ordered LuAl₀.₅In₀.₅O₃ in P2₁/c, monoclinic | r2SCAN meta-GGA | heat of formation: -3.18 eV atom⁻¹
Ba2CaB2S6 in C2/m | HSE06 hybrid DFT | heat of formation: -1.53 eV atom⁻¹